{"formula": "InP", "case": "point defect Ge(P), charge 0, spin 1/2, about C1 symmetry, nucleus: P with 4 In at 2.56 to 2.58 Å, 4.19 Å from the atom with the most spin", "xc": "DD-PBE0 on HSE06 geometries", "remark": "sensitive to the k-mesh; the isotropic part lacks core polarization", "³¹P isotropic hyperfine interaction a_iso [MHz]": 27.7, "anisotropic part of the ³¹P hyperfine tensor, (A∥ − a_iso)/2 [MHz]": 25.6}
{"formula": "amorphous InGaZnO4 surface at a coverage of 6.9 OH per nm²", "case": "F atom (in F4W; bonded to W) of the adsorbed product of the step O-H* + O-WF5* → (O)2WF4* + HF (earlier: WF6 binds at O-H and loses F as HF), adsorption density 0.86 nm⁻²", "xc": "r2SCAN on r2SCAN+rVV10 geometries", "remark": "one small patch, and a learned potential made the glass; the surface is metastable, as it has a lower form; the product may have lower forms", "initial-state Bader charge of F (no core hole) [e]": -0.61}
{"formula": "nitrogen-doped polar orthorhombic ZrO2 (space group Pca2_1), N on 3.12% of anion sites, compensating V_O on 1.56% of O sites", "case": "(001) film strained -2% biaxially, Zr32O61N2 model cell, O migrating across the cation planes during uniform switching via Pbcm", "xc": "r2SCAN+rVV10", "remark": "not checked against measurements", "activation barrier for ferroelectric switching [meV per formula unit]": 128.5, "ΔE between final and initial polarization states, E_final − E_initial, with dopants kept on their original sites [meV per formula unit]": 19.6, "Psp (half the switching charge along c) [μC/cm2]": 65.2}
{"formula": "zinc-blende-type AlN alloyed with Be and Ti at cation fractions of 16.7% and 16.7%, respectively", "case": "σ = 0, single SQS configuration, Al32Be8Ti8N48", "xc": "r2SCAN+rVV10", "effective coordination of Al atoms": 4.0, "average length of bonds to Al [Å]": 1.887, "effective coordination of Ti atoms": 4.0, "average length of bonds to Ti [Å]": 1.910, "effective coordination of Be atoms": 3.8, "average length of bonds to Be [Å]": 1.814}
{"formula": "CH3CH2CCHCHCHCH adsorbed on the Co/Si termination of CoSi2(110)", "xc": "optB88-vdW//rev-vdW-DF2", "remark": "the same calculation in rev-vdW-DF2 missed its lab check", "energy of formation from CH4(g) and H2(g) [eV]": 6.16}
{"formula": "magnesium at the coincidence-lattice interface between Ru(0001) and the Ta-terminated (0001) face of WC-type TaN", "case": "areal solute density 1/1.01 nm⁻², commensurate 16:13 surface cells, θ = 13.9°, ε(TaN) = 2.2%, 2.2%", "xc": "RPBE", "remark": "the same calculation in r2SCAN missed its lab check; an idealized interface, with no sites tried inside the TaN; the conductor would break within itself first", "Rice-Wang embrittlement energy per solute atom, signed negative for embrittlers and positive for cohesion enhancers, solute ending up on the TaN fracture surface [eV]": -1.11}
{"formula": "clean amorphous HfO2 after addition of HCl at 10.0 nm⁻²", "case": "recoil ejection of HCl from the surface, 0.4014 eV recoil of HCl as a whole along the outward surface normal, no covalent bonds to the surface, Cl 1.31 Å below the highest atom, 1.19 nm² cell, 0 K, single trajectory", "xc": "r2SCAN molecular dynamics", "remark": "may be off, as the trajectory didn't conserve energy well; a learned potential made the glass", "z(355.3 fs) − z(0) for HCl [Å]": 3.51, "z(434.8 fs) − z(0) for HCl [Å]": 4}
{"formula": "cubic PtAl2", "sg": "Fm-3m", "case": "point defect Fe(Pt)", "xc": "r²SCAN", "remark": "not checked against measurements", "solution energy of Fe relative to bulk Fe and bulk Pt [eV]": 3.18}
{"formula": "polar o-HfO2 co-doped on the cation sublattice with Y (3.12%) and P (3.12%)", "case": "zero external stress, single Hf30YPO64 SQS cell, concerted ferroelectric switching via tetragonal geometry", "xc": "r²SCAN", "remark": "not checked against measurements", "ΔE between final and initial polarization states, E_final − E_initial, with dopants kept on their original sites [meV per formula unit]": 6.5, "Psp (half the switching charge along c) [μC/cm2]": 44.7}
{"formula": "gaseous SiCl3(hfac)", "case": "name: trichloro(hexafluoroacetylacetonato)silane", "xc": "binary-encounter-Bethe (BEB) theory on G0W0 levels//ωB97X-D3(BJ)", "remark": "not checked against measurements", "total ionisation cross section σ_ion for 12 eV electrons [Å²]": 0.106, "total ionisation cross section σ_ion for 15 eV electrons [Å²]": 1.70, "total ionisation cross section σ_ion for 20 eV electrons [Å²]": 6.59, "total ionisation cross section σ_ion for 30 eV electrons [Å²]": 15.7, "total ionisation cross section σ_ion for 50 eV electrons [Å²]": 25.0, "total ionisation cross section σ_ion for 70 eV electrons [Å²]": 28.2}
{"formula": "pristine amorphous Al2O3 surface", "case": "one impact of a neutral 25 eV H atom, perpendicular incidence, aimed at a spot 0.1 Å from the uppermost Al, trajectory missing an Al 0.5 Å below the top by 0.10 Å and an O at the top by 1.69 Å, substrate temperature 0 K, depths below the highest host atom, negative above it", "xc": "r2SCAN molecular dynamics", "remark": "one trajectory, not a mean; a learned potential made the glass", "kinetic energy of the projectile at t = 0.1 fs [eV]": 25.05, "kinetic energy of the projectile at t = 1 fs [eV]": 25.13, "kinetic energy of the projectile at t = 1.9 fs [eV]": 25.24, "kinetic energy of the projectile at t = 2.9 fs [eV]": 23.38, "kinetic energy of the projectile at t = 4.1 fs [eV]": 0.57, "kinetic energy of the projectile at t = 4.5 fs [eV]": 4.13}
{"formula": "a-In-Zn-O (cation ratio In:Zn = 1:3)", "case": "O atom (neighbours Zn at 1.97 Å (which has 4 O), In at 2.04 Å (4 O), In at 2.10 Å (6 O); 2.36 Å from the defect) at interstitial H (charge -1; as H on metal; nearest metals Zn at 1.6 Å, Zn at 1.7 Å, Zn at 2.0 Å, Zn at 2.6 Å and Zn at 3.4 Å)", "xc": "LAK on r2SCAN geometries", "remark": "such values missed their lab check; a learned potential made the glass; usually not the lowest form at this charge", "oxygen-17 quadrupolar coupling C_Q [MHz]": 4.59, "asymmetry parameter η of the electric field gradient tensor": 0.36}
{"formula": "bare cubic TaN(100), distorted", "case": "Cl atom (bonded to 2 Ta of the surface) of reacted SiCl2 (split into ClSi (on N and Ta) and Cl (on Ta)), coverage 0.65 per nm²", "xc": "r2SCAN ΔSCF on r2SCAN+rVV10 geometries", "remark": "not checked against measurements; the thin slab distorts; the surface is metastable, as it has a lower form; includes a rearrangement of the slab; the slab is probably too thin, so it may be 0.4 eV off; other products may be lower", "Cl 2p3/2 BE shift (after adding the work function of the surface without adsorbates, reference: Cl attached to Si in SiCl2 vapor) [eV]": -3.74, "Cl 2p3/2 BE shift, initial-state part (adsorbate-free surface WF added, reference: Cl bonded to Si in gas-phase SiCl2) [eV]": -1.31, "electronic relaxation part of the work-function-corrected chlorine 2p3/2 XPS shift vs. Cl attached to Si in SiCl2 vapour (Φ of the adsorbate-free surface added) [eV]": -2.43}
{"formula": "earliest intermediate in F⁻ cleavage of Zr–O in the ZrO2 model cluster Zr(OH)3–OZr(OH)3 (aqueous)", "case": "2 further explicit waters, etchant at 1 mol/L, a path on which the metal first binds the new group; at this point: with the bond whole and a new group other than water on the metal", "xc": "ωB97M-V/SMD//B3LYP-D4", "WBI of the Zr–O bond to the leaving group": 0.79, "IAO net charge q(Zr) of the central atom [e]": 1.71, "IAO partial charge of the leaving oxygen atom [e]": -0.87, "Zr-F WBO (newly formed bond)": 0.64}
{"formula": "SiGe (F-43m) with a substitutional magnesium concentration of 1.5×10²¹ cm⁻³ (6.25% of the germanium sublattice)", "case": "periodically doped ordered alloy, neutral impurities, r2SCAN cell parameters from before doping", "xc": "r²SCAN", "remark": "not checked against measurements", "SOC correction to EV − EF in a rigid-band model of the pristine host at equal hole density [eV]": 0.057}
{"formula": "GaAs", "case": "As(Ga)–V(Ga) pair, charge 0, spin 1/2, about C1 symmetry, nucleus: As with 4 Ga at 2.45 to 2.47 Å, 4.05 Å from the atom with the most spin", "xc": "DD-PBE0 on HSE06 geometries", "remark": "probably depends on the cell's size; the isotropic part lacks core polarization", "Fermi contact hyperfine constant of ⁷⁵As [MHz]": 14.7, "b(⁷⁵As) (anisotropic hf term, A∥ = a + 2b) [MHz]": 15.3}